DFT results

Q: What does LAK on r²SCAN geometries give for a Zn atom (bonded to 4 O; 3.61 Å from the defect) at interstitial H (charge +1; as a hydroxyl; nearest metals Zn at 2.5 Å, Zn at 2.5 Å, In at 2.7 Å, Ga at 2.9 Å and Zn at 3.0 Å) in amorphous oxide with a metal composition of In:Ga:Zn = 1:3:6 (remark: such values missed their lab check; a learned potential made the glass; the structure isn't a minimum in HSE06)?
A: The QCC C_Q for Zn-67 is 18.3 MHz.

Task: estimate the LAK on r²SCAN geometries result for a Zn atom (bonded to 4 O; 3.72 Å from the defect) at an O vacancy holding one H (charge -1; as H on metal; the missing O was bonded to 2 In and 1 Ga; nearest metals Zn at 1.7 Å, In at 2.0 Å, In at 2.5 Å, Zn at 3.0 Å and Ga at 3.5 Å) in InGaZnO4 (amorphous, quench rate = 270 K/ps) (remark: such values missed their lab check; a learned potential made the glass; it may ionize in a larger cell; metals trap two of the electrons, and in HSE06 such forms are almost never as stable as charge +1).
Answer: QCC C_Q for Zn-67 -19.7 MHz

Task: estimate the HSE06 on r²SCAN geometries result for a Zn atom (bonded to 5 O; 3.84 Å from the defect) at interstitial H (charge -1; as H on metal; nearest metals Zn at 1.7 Å, Zn at 1.7 Å, Zn at 2.5 Å, Zn at 2.7 Å and Zn at 2.8 Å) in amorphous In-Zn-O with In:Zn = 1:3 (remark: such values missed their lab check; a learned potential made the glass; usually not the lowest form at this charge).
Answer: QCC C_Q for Zn-67 18.4 MHz

Q: What does HSE06 on r²SCAN geometries give for a Zn atom (bonded to 4 O; 3.38 Å from the defect) at interstitial H (charge -1; as a hydroxyl; nearest metals Zn at 2.3 Å, In at 2.5 Å, In at 2.6 Å, In at 2.8 Å and In at 2.8 Å) in amorphous In-Zn-O with In:Zn = 1:1 (remark: such values missed their lab check; a learned potential made the glass; metals trap two of the electrons, and in HSE06 such forms are almost never as stable as charge +1; includes a lasting rearrangement of the glass)?
A: The QCC C_Q for Zn-67 is 27.6 MHz.

Q: What does HSE06 on r²SCAN geometries give for a Zn atom (neighbours O at 1.93, 1.96, 2.02 and 2.12 Å; nearest metal Zn at 3.10 Å; 2.3 Å from the defect) at an O vacancy (charge +2; the missing O was bonded to 2 In and 2 Zn; nearest metals In at 2.0 Å, Zn at 2.3 Å, Zn at 2.3 Å, In at 3.0 Å and Zn at 3.4 Å) in amorphous oxide with a metal composition of In:Ga:Zn = 3:1:1 (remark: such values missed their lab check; a learned potential made the glass; includes a lasting rearrangement of the glass)?
A: The QCC C_Q for Zn-67 is -23.0 MHz and the asymmetry parameter of the nuclear quadrupole interaction is 0.60.

Q: What does HSE06 on r²SCAN geometries give for a Zn atom (bonded to 4 O; 2.54 Å from the defect) at an O vacancy (charge 0; the missing O was bonded to 2 In and 3 Zn; nearest metals Zn at 2.0 Å, In at 2.0 Å, Zn at 2.1 Å, In at 2.2 Å and Zn at 2.5 Å) in amorphous In-Zn oxide (In:Zn = 1:2) (remark: such values missed their lab check; a learned potential made the glass; it may ionize in a larger cell)?
A: The QCC C_Q for Zn-67 is 14.3 MHz.

Task: estimate the r²SCAN result for a Zn atom (bonded to 4 O; to 3 O without the defect; 3.60 Å from the defect) at interstitial H (charge -1; as H on metal; nearest metals Ga at 1.6 Å, Zn at 2.1 Å, Zn at 3.0 Å, In at 3.2 Å and Zn at 3.3 Å) in amorphous oxide with a metal composition of In:Ga:Zn = 1:1:2 (remark: such values missed their lab check; a learned potential made the glass; usually not the lowest form at this charge; includes a lasting rearrangement of the glass; the sign means little, as η is near 1).
Answer: QCC C_Q for Zn-67 22.4 MHz and asymmetry parameter of the nuclear quadrupole interaction 0.95

Q: What does r²SCAN give for a Zn atom (bonded to 2 O; to 3 O without the defect; 2.26 Å from the defect) at an O vacancy (charge 0; the missing O was bonded to 1 In and 2 Zn; nearest metals In at 1.2 Å, Zn at 2.3 Å, Zn at 2.4 Å, In at 3.0 Å and Zn at 3.1 Å) in amorphous oxide with a metal composition of In:Ga:Zn = 2:1:3 (remark: such values missed their lab check; a learned potential made the glass; includes a lasting rearrangement of the glass)?
A: The QCC C_Q for Zn-67 is 45.9 MHz and the asymmetry parameter of the nuclear quadrupole interaction is 0.14.

Q: What does HSE06 on r²SCAN geometries give for a Zn atom (bonded to 4 O; 3.84 Å from the defect) at an O vacancy (charge 0; the missing O was bonded to 2 In and 2 Zn; nearest metals In at 1.3 Å, In at 1.8 Å, Zn at 2.3 Å, Zn at 2.7 Å and Ga at 3.5 Å) in amorphous In-Ga-Zn oxide (In:Ga:Zn = 2:1:1) (remark: such values missed their lab check; a learned potential made the glass; includes a lasting rearrangement of the glass; the sign means little, as η is near 1)?
A: The QCC C_Q for Zn-67 is -17.0 MHz.

Q: What does HSE06 on r²SCAN geometries give for a Zn atom (bonded to 3 O; 3.84 Å from the defect) at interstitial H (charge -1; as H on metal; nearest metals Ga at 1.6 Å, Zn at 2.0 Å, Zn at 2.8 Å, Zn at 2.9 Å and Zn at 3.1 Å) in amorphous Ga-Zn-O with Ga:Zn = 1:5 (remark: such values missed their lab check; a learned potential made the glass; usually not the lowest form at this charge; includes a lasting rearrangement of the glass)?
A: The QCC C_Q for Zn-67 is 53.4 MHz.

Task: estimate the LAK on r²SCAN geometries result for a Zn atom (bonded to 3 O and 2 H; to 4 O without the defect; 1.83 Å from the defect) at an O vacancy holding two H (charge 0; as two H on metals; the missing O was bonded to 1 In and 3 Zn; nearest metals Zn at 1.9 Å, Zn at 1.9 Å, In at 2.1 Å, Zn at 2.2 Å and In at 3.6 Å) in amorphous oxide with a metal composition of In:Ga:Zn = 5:1:6 (remark: such values missed their lab check; a learned potential made the glass).
Answer: QCC C_Q for Zn-67 25.8 MHz

Q: What does LAK on r²SCAN geometries give for a Zn atom (bonded to 5 O; to 6 O without the defect; 3.30 Å from the defect) at an O vacancy (charge +2; the missing O was bonded to 1 In and 3 Zn; nearest metals Zn at 2.0 Å, Zn at 2.3 Å, In at 2.4 Å, Zn at 2.6 Å and Zn at 3.3 Å) in amorphous oxide with a metal composition of In:Ga:Zn = 1:1:4 (remark: such values missed their lab check; a learned potential made the glass)?
A: The QCC C_Q for Zn-67 is 17.1 MHz.

Task: estimate the HSE06 on r²SCAN geometries result for a Zn atom (bonded to 4 O; to 5 O without the defect; 3.13 Å from the defect) at an O vacancy holding one H (charge -1; as H on metal; the missing O was bonded to 2 Ga and 2 Zn; nearest metals Ga at 1.1 Å, Ga at 1.7 Å, Zn at 2.5 Å, Ga at 3.2 Å and Zn at 3.4 Å) in amorphous Ga-Zn oxide (Ga:Zn = 2:1) (remark: such values missed their lab check; a learned potential made the glass; metals trap two of the electrons, and in HSE06 such forms are almost never as stable as charge +1; includes a lasting rearrangement of the glass).
Answer: QCC C_Q for Zn-67 -13.0 MHz

Task: estimate the LAK on r²SCAN geometries result for a Zn atom (bonded to 4 O; 3.16 Å from the defect) at interstitial H (charge +1; as a hydroxyl; nearest metals Zn at 2.4 Å, In at 2.5 Å, Ga at 2.6 Å, Ga at 2.9 Å and In at 2.9 Å) in amorphous In-Ga-Zn oxide (In:Ga:Zn = 3:1:2) (remark: such values missed their lab check; a learned potential made the glass; includes a lasting rearrangement of the glass).
Answer: QCC C_Q for Zn-67 -20.4 MHz

Q: What does HSE06 on r²SCAN geometries give for a Zn atom (bonded to 3 O; 3.50 Å from the defect) at an O vacancy holding one H (charge +1; as H on metal; the missing O was bonded to 2 In and 2 Zn; nearest metals Zn at 1.8 Å, Zn at 1.9 Å, In at 2.0 Å, In at 2.6 Å and In at 3.7 Å) in amorphous oxide with a metal composition of In:Ga:Zn = 4:2:3 (remark: such values missed their lab check; a learned potential made the glass)?
A: The QCC C_Q for Zn-67 is 48.4 MHz.

Task: estimate the LAK on r²SCAN geometries result for a Zn atom (bonded to 5 O; 2.65 Å from the defect) at an O vacancy holding one H (charge -1; as H on metal; the missing O was bonded to 1 Ga and 3 Zn; nearest metals Ga at 1.5 Å, Zn at 1.7 Å, Zn at 1.8 Å, Zn at 2.0 Å and Ga at 3.3 Å) in amorphous Ga-Zn-O with Ga:Zn = 1:1 (remark: such values missed their lab check; a learned potential made the glass; metals trap two of the electrons, and in HSE06 such forms are almost never as stable as charge +1).
Answer: QCC C_Q for Zn-67 15.2 MHz

Q: What does HSE06 on r²SCAN geometries give for a Zn atom (bonded to 4 O at 1.97 to 2.04 Å) in amorphous oxide with a metal composition of In:Ga:Zn = 1:3:2 (defect-free, melt-quenched sample 7) (remark: such values missed their lab check; a learned potential made the glass)?
A: The QCC C_Q for Zn-67 is 39.8 MHz.

Q: What does HSE06 on r²SCAN geometries give for a Zn atom (bonded to 5 O; to 4 O without the defect; 2.98 Å from the defect) at an O vacancy holding one H (charge +1; as H on metal; the missing O was bonded to 3 In and 1 Zn; nearest metals Zn at 1.6 Å, In at 2.1 Å, In at 2.6 Å, Zn at 3.0 Å and In at 3.0 Å) in amorphous oxide with a metal composition of In:Ga:Zn = 5:1:3 (remark: such values missed their lab check; a learned potential made the glass)?
A: The QCC C_Q for Zn-67 is 16.8 MHz.

Q: What does r²SCAN give for a Zn atom (bonded to 4 O; 3.62 Å from the defect) at an O vacancy (charge 0; the missing O was bonded to 2 In and 2 Ga; nearest metals Ga at 1.5 Å, Ga at 1.7 Å, In at 2.3 Å, In at 2.4 Å and Ga at 3.4 Å) in amorphous In-Ga-Zn oxide (In:Ga:Zn = 4:1:1) (remark: such values missed their lab check; a learned potential made the glass; the structure isn't a minimum in HSE06; the sign means little, as η is near 1)?
A: The QCC C_Q for Zn-67 is -24.5 MHz and the asymmetry parameter of the nuclear quadrupole interaction is 0.96.

Q: What does LAK on r²SCAN geometries give for a Zn atom (bonded to 4 O; 3.94 Å from the defect) at interstitial H (charge -1; as H on metal; nearest metals Zn at 1.6 Å, Zn at 1.7 Å, Zn at 2.7 Å, Zn at 2.8 Å and In at 2.8 Å) in amorphous In-Zn oxide (In:Zn = 1:5) (remark: such values missed their lab check; a learned potential made the glass; usually not the lowest form at this charge)?
A: The QCC C_Q for Zn-67 is 25.5 MHz.

Task: estimate the LAK on r²SCAN geometries result for a Zn atom (neighbours O at 1.87, 1.93, 1.99 and 2.00 Å; nearest metal Zn at 2.92 Å; 2.75 Å from the defect) at interstitial H (charge +1; as a hydroxyl; nearest metals Zn at 2.2 Å, In at 2.5 Å, In at 2.5 Å, Zn at 2.7 Å and In at 2.8 Å) in amorphous In-Zn oxide (In:Zn = 5:1) (remark: such values missed their lab check; a learned potential made the glass).
Answer: QCC C_Q for Zn-67 -20.9 MHz and asymmetry parameter of the nuclear quadrupole interaction 0.72